Computed values

With transition-state theory on rev-vdW-DF2//r²SCAN+rVV10, we obtain for bis(acetylacetonato)dioxomolybdenum adsorbed on a full inhibitor layer of bis(dimethylamino)dimethylsilane (bound by SiMe2(NMe2)2 → SiC4H12N* + C2H6N*; 1.3 per nm²), less one molecule per cell, on bare tungsten(110) (at a gas pressure of 10 Pa, in a 1.48 nm² simulation cell) (remark: not checked against measurements; with estimated vibrations) a log10 of the equilibrium site occupancy (fraction of sites) by the intact molecule at 250 °C, neglecting reactions of 0.0.
Calculations on the reaction O-H* + Hf(NMe2)4 → O-Hf(NMe2)3* + HNMe2 (Hf(NMe2)4 = tetrakis(dimethylamido)hafnium) on aminated m-HfO₂(001) (3.8 μ-NH₂ and 3.8 μ-OH per nm²) (at a gas pressure of 10 Pa, in a 1.06 nm² simulation cell) with transition-state theory on ωB97M-V//r²SCAN+rVV10 (remark: r2SCAN+rVV10 missed its lab check on sticking probabilities; a lower path may exist; crowded by its periodic images; the slab has a lower form) yield a log10 of the net rate per site in s⁻¹ at 150 °C, ignoring competing reactions of 4.1, a log10 of the net rate per site in s⁻¹ at 250 °C, ignoring competing reactions of 4.1, a log10 of the net rate per site in s⁻¹ at 350 °C, ignoring competing reactions of 4.0 and a log10 of the net rate per site in s⁻¹ at 450 °C, ignoring competing reactions of 3.6.
Calculations on the reaction HfCp(NMe2)3 → Hf(NMe2)3* + C5H5* (HfCp(NMe2)3 = (cyclopentadienyl)tris(dimethylamido)hafnium) on clean NiAl(110) surface (at a gas pressure of 10 Pa, in a 0.92 nm² simulation cell) with transition-state theory on rev-vdW-DF2//r²SCAN+rVV10 (remark: this method missed its lab check on sticking probabilities; a lower path may exist; crowded by its periodic images; with estimated vibrations) yield a log10 of the net rate per site in s⁻¹ at 150 °C, ignoring competing reactions of -15.5, a log10 of the net rate per site in s⁻¹ at 250 °C, ignoring competing reactions of -13.7, a log10 of the net rate per site in s⁻¹ at 350 °C, ignoring competing reactions of -12.5 and a log10 of the net rate per site in s⁻¹ at 450 °C, ignoring competing reactions of -12.5.
Calculations on HfCl4 adsorbed on a full inhibitor layer of (dimethylamino)trimethylsilane (bound by SiMe3(NMe2) → SiC5H14N* + H*; 2.7 per nm²) on clean CoSi₂(111) terminated by a Si-Co-Si trilayer (simulation cell cross-section 1.10 nm²) with r²SCAN+rVV10 (remark: not checked against measurements) yield a molecular adsorption energy (negative if bound) of -0.36 eV.
With optB88-vdW//r²SCAN+rVV10, we obtain for bis(ethylcyclopentadienyl)ruthenium adsorbed on a full inhibitor layer of isopropanol (bound by iPrOH → C3H7O* + ½ H2; 3.4 per nm²) on bare Cu(111) (1.48 nm² cell) (remark: not checked against measurements) a molecular adsorption energy (negative if bound) of -0.79 eV.
With transition-state theory on r²SCAN+rVV10, we obtain for the reaction Mo(CO)3(cht·H)* + H2 → Mo(CO)2(cht·H)(H2)* + CO on amorphous TiO₂ at an OH density of 4.1 per nm² on which Mo(cht)(CO)₃ has bound as O-Mo(CO)₃(cht·H)* by taking H from a surface O-H* (at a gas pressure of 10 Pa, in a 1.46 nm² simulation cell) (remark: not checked against measurements; a lower path may exist; one patch of a glass that a learned potential made; the ligand could probably leave far faster unaided) an activation energy for reaction out of the adsorbed state from the Arrhenius equation at 250 °C of 0.96 eV, a log10(ν / s⁻¹) of the reaction out of the adsorbed state at 250 °C of 17.2, a log10 of the first-order rate constant for reaction of the adsorbed species, in s⁻¹, at 250 °C of 8.0 and a log10 of the reaction probability at 250 °C of -9.3.
With transition-state theory on optB88-vdW//r²SCAN+rVV10, we obtain for the reaction RuCp2 → C10H9Ru* + H* (by C-H scission; RuCp2 = bis(cyclopentadienyl)ruthenium) on bare iridium(111) (at a gas pressure of 10 Pa, in a 1.02 nm² simulation cell) (remark: r2SCAN+rVV10 missed its lab check on sticking probabilities; a higher saddle may lie on the way; crowded by its periodic images; the adsorbed molecule has a nearly broken bond) an activation energy for reaction out of the adsorbed state from the Arrhenius equation at 250 °C of 1.32 eV and a log10 of the first-order rate constant for reaction of the adsorbed species, in s⁻¹, at 250 °C of 0.5.
With RPBE//r²SCAN+rVV10, we obtain for Mo(CO)6 adsorbed on uncovered t-W₂N(001), β-Mo₂N prototype (simulation cell cross-section 1.46 nm²) (remark: not checked against measurements; a lower, reacted state exists; its electronic state is in doubt; the slab has a lower form) a molecular adsorption energy (negative if bound) of -0.96 eV.
Calculations on the reaction [C4H9S]* + MoF6 → F* + [C4H9S]MoF5* at a full inhibitor layer of butanethiol (bound by BuSH → C4H9S* + ½ H2; 5.9 per nm²) on bare molybdenum(110) (at a gas pressure of 10 Pa, in a 1.54 nm² simulation cell) with transition-state theory on optB88-vdW//r²SCAN+rVV10 (remark: not checked against measurements; each molecule is taken to wait as the bound ion; from a constrained structure, not a true saddle; the adsorbed precursor is ionized, so this holds only at about one per cell; the top may be a constrained point on the way into the layer; with estimated vibrations) yield a log10 of the first-order rate constant for reaction of the adsorbed species, in s⁻¹, at 400 °C of -2.2.
Calculations on the reaction O-[C6H11]* + Hf(NMe2)4 → O-Hf(NMe2)3* + [C6H11]NMe2 (Hf(NMe2)4 = tetrakis(dimethylamido)hafnium) at a full inhibitor layer of 3-hexyne (bound by hexyne + H* → C6H11*; 3.1 per nm²), less one molecule per cell, on TiN(111) capped by 1 ML O in the next-layer N positions, with one in three O bearing H (simulation cell cross-section 1.62 nm²) with optB88-vdW//r²SCAN+rVV10 (remark: not checked against measurements; a surface atom is drawn up, over an unknown barrier; from a constrained structure, not a true saddle; other bonds change too) yield an ETS relative to the separated reactants of 2.46 eV and an energy barrier with respect to the adsorbed state of 3.29 eV.
Calculations on the reaction Ru(EtCp)2 → Ru(EtCp)* + EtCp* (Ru(EtCp)2 = bis(ethylcyclopentadienyl)ruthenium) at a full inhibitor layer of butylphosphonic acid (bound by BuPO3H2 → PC4H10O3* + ½ H2; 5.4 per nm²) on bare cobalt(0001) (simulation cell cross-section 1.47 nm²) with r²SCAN+rVV10 (remark: not checked against measurements; a surface atom is drawn up, over an unknown barrier; the top may be a constrained point on the way into the layer) yield an ETS relative to the separated reactants of 4.37 eV and a change in transition-state energy on inhibition, inhibited minus uninhibited, most favourable site on each surface of 4.99 eV.
Calculations on the reaction Ru(acac)2(CO)2 → Ru(acac)(CO)2* + acac* (Ru(acac)2(CO)2 = bis(acetylacetonato)dicarbonylruthenium) on bare platinum(111) (simulation cell cross-section 1.67 nm²) with optB88-vdW//r²SCAN+rVV10 (remark: r2SCAN+rVV10 missed its lab check on barriers; a higher saddle may lie on the way; its electronic state is in doubt; the saddle may be that of another motion) yield an ETS relative to the separated reactants of -1.31 eV.
With transition-state theory on r²SCAN+rVV10, we obtain for H2 adsorbed on amorphous Al2O3 with 7.2 OH per nm², carrying the product of O-H* + Ru(EtCp)(dmpd) → O-Ru(EtCp)* + Hdmpd (1.11 nm² cell, gas at 10 Pa) (remark: not checked against measurements; a bond of the adsorbed molecule is much longer than in the gas; one patch of a glass that a learned potential made; the slab has a lower form) a log10 of the equilibrium site occupancy (fraction of sites) by the intact molecule at 250 °C, neglecting reactions of -9.3.
Calculations on the reaction Ru(EtCp)* + H2 → RuH* + EtCpH on amorphous WO3 with 4.1 OH per nm² (a model of tungsten's native oxide), carrying the product of O-H* + Ru(EtCp)(NC4H4) → O-Ru(EtCp)* + pyrrole (at a gas pressure of 10 Pa, in a 1.46 nm² simulation cell) with transition-state theory on r²SCAN+rVV10 (remark: not checked against measurements; a structure isn't fully relaxed; one patch of a glass that a learned potential made; the reference surface relaxed to a lower form; with estimated vibrations) yield an Arrhenius activation energy of the gaseous product's desorption step, 250 °C of 3.40 eV, a log10 of the frequency factor for desorption of the gaseous product in s⁻¹ at 250 °C of 18.9 and a log10 of the desorption rate constant of the gaseous product in s⁻¹ at 250 °C of -13.8.
With HSE06-D3(BJ)//r²SCAN+rVV10, we obtain for the reaction O-H* + Ni(dmap)2 → O-Ni(dmap)* + Hdmap (Ni(dmap)2 = bis(1-dimethylamino-2-propoxo)nickel) at a full inhibitor layer of (dimethylamino)trimethylsilane (bound by SiMe3(NMe2) + H* → SiC3H9* + C2H7N; 2.8 per nm²) on amorphous SiO₂ with 4.1 OH/nm² (simulation cell cross-section 1.45 nm²) (remark: not checked against measurements; crowded by its periodic images; from a constrained structure, not a true saddle; its electronic state is in doubt; one patch of a glass that a learned potential made; the slab has a lower form) an energy barrier with respect to the adsorbed state of 2.88 eV.
Calculations on the initial uptake of tetrakis(tert-butoxo)hafnium with no inhibitor on bare NiAl(110) versus amorphous HfO₂ with 6.7 OH per nm² (precursor pressure of 10 Pa) with transition-state theory on rev-vdW-DF2//r²SCAN+rVV10 (no better than guessing on published processes) (remark: this method missed its lab check on sticking probabilities; first steps on ideal surfaces, not a film's selectivity; one patch of a glass that a learned potential made; this approach missed its lab check on selectivity; uptake on NiAl(110) may be too high) yield a base-10 logarithm of the NiAl(110)-to-HfO₂ uptake rate ratio at 150 °C of -3.7, a base-10 logarithm of the NiAl(110)-to-HfO₂ uptake rate ratio at 250 °C of -5.2 and a base-10 logarithm of the NiAl(110)-to-HfO₂ uptake rate ratio at 350 °C of -5.9.
With transition-state theory on optB88-vdW//r²SCAN+rVV10, we obtain for bis(ethylcyclopentadienyl)ruthenium adsorbed on a full inhibitor layer of acetic acid (bound by AcOH + OH* → C2H3O2* + H2O; 3.8 per nm²) on disordered RuO2 layer on Ru(0001), with 3.8 OH per nm² (a model of ruthenium's native oxide) (1.57 nm² cell) (remark: not checked against measurements; its electronic state is in doubt; one patch of a glass that a learned potential made; with estimated vibrations) an Arrhenius E_des for intact molecular desorption at 250 °C of 1.25 eV, a decadic logarithm of the molecular desorption rate constant in s⁻¹ at 150 °C of 3.3, a decadic logarithm of the molecular desorption rate constant in s⁻¹ at 250 °C of 6.2 and a decadic logarithm of the molecular desorption rate constant in s⁻¹ at 350 °C of 8.1.
Calculations on the reaction [C6H6N]* + Ru(tmm)(CO)3 → [C6H6N]Ru(tmm)(CO)2* + CO (Ru(tmm)(CO)3 = tricarbonyl(trimethylenemethane)ruthenium) at a full inhibitor layer of aniline (bound by aniline + OH* → C6H6N* + H2O; 4.3 per nm²), less one molecule per cell, on amorphous InGaZnO4 with 6.9 OH per nm² (1.16 nm² cell) with rev-vdW-DF2//r²SCAN+rVV10 (remark: not checked against measurements; a higher saddle may lie on the way; a spectator ligand has slipped on or left its metal; one patch of a glass that a learned potential made; the slab has a lower form) yield an ETS relative to the separated reactants of 2.69 eV and an energy barrier with respect to the adsorbed state of 3.26 eV.
With RPBE//r²SCAN+rVV10, we obtain for an inhibitor layer of aniline (bound by aniline → C6H6N* + ½ H2) on bare tantalum(110) (simulation cell cross-section 1.23 nm²) (remark: r2SCAN+rVV10 missed its lab check on layers' densities and losses) a saturation coverage θ_sat (filled until no sites remain or further molecules gain over 2.0 eV less than the first) of 2.4 molecules per nm².
Calculations on the reaction Ru(C5H5)(C5H4)* + H2 → RuH(C5H4)* + CpH on wurtzite CoO(0001) with 5.7 bridging OH per nm² (a model of cobalt's native oxide), carrying the product of RuCp2 → C10H9Ru* + H* (by C-H scission, and then H2O leaves to the gas, taking the surface's OH with it) (1.40 nm² cell) with rev-vdW-DF2//r²SCAN+rVV10 (remark: not checked against measurements; the precursor's own reaction is doubtful; this method nearly closes the oxide's gap) yield an energy barrier with respect to the adsorbed state of 1.91 eV, an ETS relative to the separated reactants of 1.84 eV, an energy of the adsorbed products relative to the separated reactants of 1.77 eV, a reaction energy to the fully separated products, referenced to the separated reactants of 2.49 eV and an energy required to desorb the gaseous product of 0.72 eV.
Calculations on the reaction O-[C3H9Si]* + Hf(NMe2)4 → O-Hf(NMe2)3* + [C3H9Si]NMe2 (Hf(NMe2)4 = tetrakis(dimethylamido)hafnium) at a full inhibitor layer of (dimethylamino)trimethylsilane (bound by SiMe3(NMe2) + H* → SiC3H9* + C2H7N; 3.3 per nm²), less one molecule per cell, on Si₀.₅Ge₀.₅(100) with Si-OH and Ge-H on every dimer, zigzagging between the two sides of the row (at a gas pressure of 10 Pa, in a 1.22 nm² simulation cell) with transition-state theory on ωB97M-V//r²SCAN+rVV10 (remark: not checked against measurements; from a constrained structure, not a true saddle; one random arrangement of the alloy; with estimated vibrations) yield a log10 of the first-order rate constant for reaction of the adsorbed species, in s⁻¹, at 250 °C of -13.4.
With transition-state theory on r²SCAN+rVV10, we obtain for the reaction Mo(PhEt)2 → Mo(PhEt)* + PhEt (Mo(PhEt)2 = bis(ethylbenzene)molybdenum) on AlN(0001) with three NH₂ and one NH₃ per four surface Al atoms (at a gas pressure of 10 Pa, in a 1.00 nm² simulation cell) (remark: this method missed its lab check on sticking probabilities; a higher saddle may lie on the way; a lower path may exist; a structure isn't fully relaxed; an unconfirmed saddle; from a constrained structure, not a true saddle; the polar slab has an unscreened field) a log10 of the reaction probability at 250 °C of -15.1.
Calculations on the reaction C4H11OSi* + H2 → SiMe3(OMe) + H* at a full inhibitor layer of methoxytrimethylsilane (bound by SiMe3(OMe) → SiC4H11O* + ½ H2; 2.5 per nm²) on bare ruthenium(0001) (simulation cell cross-section 1.57 nm²) with rev-vdW-DF2//r²SCAN+rVV10 (remark: r2SCAN+rVV10 missed its lab check on layers' densities and losses; a barrierless path may exist; a higher saddle may lie on the way; some of the layer's molecules broke further as it was packed) yield an ETS relative to the separated reactants of 0.23 eV and a max ΔE‡ from a minimum on the path of 1.07 eV.
With optB88-vdW//r²SCAN+rVV10, we obtain for the reaction C2H3O2* + H2 → AcOH + H* at a full inhibitor layer of acetic acid (bound by AcOH + OH* → C2H3O2* + H2O; 4.1 per nm²) on amorphous MoO3 with 4.1 OH per nm² (a model of molybdenum's native oxide) (1.46 nm² cell) (remark: r2SCAN+rVV10 missed its lab check on layers' densities and losses; one patch of a glass that a learned potential made; the reference surface relaxed to a lower form) a reaction energy to the fully separated products, referenced to the separated reactants of 1.08 eV.
Calculations on the reaction Hf(NMe2)4 → Hf(NMe2)3* + NMe2* (Hf(NMe2)4 = tetrakis(dimethylamido)hafnium) at a full inhibitor layer of aniline (bound by aniline → C6H6N* + ½ H2; 3.0 per nm²) on bare rhodium(111) (simulation cell cross-section 0.99 nm²) with r²SCAN+rVV10 (remark: not checked against measurements; an unconfirmed saddle; r2SCAN+rVV10's magnetism here may be an artefact; the inhibitors move aside, over an unknown barrier) yield an ETS relative to the separated reactants of 0.43 eV, an energy barrier with respect to the adsorbed state of 1.55 eV and a change in transition-state energy on inhibition, inhibited minus uninhibited, most favourable site on each surface of 3.67 eV.
Calculations on the reaction SnCl4 → SnCl3* + Cl* on H-terminated Si(100)-(2×1), one H per surface dimer atom (at a gas pressure of 10 Pa, in a 1.18 nm² simulation cell) with transition-state theory on optB88-vdW//r²SCAN+rVV10 (remark: r2SCAN+rVV10 missed its lab check on sticking probabilities; an approximate top, which may be no true saddle; the product can fall back, so it assumes a further step that takes 1 s; with estimated vibrations) yield a log10 of the net rate per site in s⁻¹ at 150 °C, ignoring competing reactions of -7.7, a log10 of the net rate per site in s⁻¹ at 250 °C, ignoring competing reactions of -6.1, a log10 of the net rate per site in s⁻¹ at 350 °C, ignoring competing reactions of -5.1 and a log10 of the net rate per site in s⁻¹ at 450 °C, ignoring competing reactions of -5.6.
Calculations on the reaction N-H* + MoCp2H2 → N-MoH2(C5H5)* + CpH (MoCp2H2 = bis(cyclopentadienyl)dihydridomolybdenum) at a full inhibitor layer of acetic acid (bound by AcOH + NH2* → C2H3O2* + NH3; 4.3 per nm²) on a-Si₃N₄ with 4.3 NH₂/nm² and 4.3 NH/nm² (simulation cell cross-section 1.16 nm²) with HSE06-D3(BJ)//r²SCAN+rVV10 (remark: not checked against measurements; from a constrained structure, not a true saddle; its edge-sharing tetrahedra may be unusually reactive; one patch of a glass that a learned potential made; the slab has a lower form) yield an ETS relative to the separated reactants of 2.80 eV, an energy barrier with respect to the adsorbed state of 3.70 eV and a change in transition-state energy on inhibition, inhibited minus uninhibited, most favourable site on each surface of 1.37 eV.
With r²SCAN+rVV10, we obtain for the reaction Mo(MeCp)(CO)2(NO) → Mo(MeCp)(CO)(NO)* + CO (Mo(MeCp)(CO)2(NO) = dicarbonyl(methylcyclopentadienyl)(nitrosyl)molybdenum) on amorphous Ta₂O₅ with 4.7 OH/nm² (simulation cell cross-section 1.27 nm²) (remark: not checked against measurements; one patch of a glass that a learned potential made; other bonds change too; the slab has a lower form) an energy of the adsorbed products relative to the separated reactants of -0.18 eV, a reaction energy to the fully separated products, referenced to the separated reactants of 0.04 eV and an energy required to desorb the gaseous product of 0.22 eV.